Simulation summary

Crystal, System, Method, Post-reaction bond distance R(Sb-Si) of the newly formed bond [Å], Post-reaction bond distance R(C-Si) of the newly formed bond [Å]
otherwise H-covered Si(001)-2×1, "reaction Sb(CH3)3(g) → Sb(CH3)2* + CH3* (dissociative adsorption) at the two atoms of one dimer (bare Si and bare Si), 2.36 nm² cell", r2SCAN+rVV10, 2.60, 1.89